Computed values

SiO2(101) (α-cristobalite, 4.9 single silanols/nm²), band of the Si-O stretch of OH bonded to Hf and Si (one mode per cell) at the reacting site after the step O-HfCl3* + HCOOH → O-HfCl2(O2CH)* + HCl (earlier: HfCl4 binds at O-H and loses Cl as HCl), 1.6 nm² cell by r²SCAN+rVV10 (remark: the product may have lower forms) → average length of the stretching bonds 1.679 Å, longitudinal interatomic force constant (Cartesian IFC) of the bond 18.3 eV/Å²